{"formula": "BaPdAs2", "sg": "Cmcm", "xc": "PET-MAD-S 1.6 (machine-learned potential)", "remark": "without LO-TO splitting", "highest phonon wavenumber at q = 0 (without LO–TO splitting) [cm-1]": 190}
{"formula": "orthorhombic Mg3SSe2", "sg": "Immm", "case": "at p = 2.5 GPa", "xc": "DFT-PBEsol", "remark": "without LO-TO splitting", "highest phonon wavenumber at q = 0 (without LO–TO splitting) [cm-1]": 277}